First-principles data

1. Co2HfGe in Fm-3m, No. 225, compare: mixture: PBEsol V_PBEsol 13.22 Å3/atom, energy of formation ΔEf (GGA-PBEsol) -0.479 eV/atom, PBEsol max. site moment 1.01 μ_B